Calculated properties

At the rev-vdW-DF2 level, the reaction BH2I* → BH2* + I* on Mo(111) (remark: this method missed its lab check; no saddle was found on the path) shows an E_max(proposed path) − E(adsorbed reactant) of 0.04 eV.

According to rev-vdW-DF2, the splitting of AlH2(CH3)* into AlH2* and CH3* on the NiAl(100) surface with aluminum as the outermost layer (remark: this method missed its lab check; no saddle was found on the path) has an E_max(proposed path) − E(adsorbed reactant) of 0.62 eV and an apparent barrier along the proposed path, referenced to the gas-phase reactant of -2.14 eV.

At the RPBE//rev-vdW-DF2 level, SiI3* dissociation to SiI2* + I* on the CoSi2(110) surface exposing both Co and Si (remark: no saddle, as the path falls straight to the products) shows an E_max(proposed path) − E(adsorbed reactant) of 0.18 eV.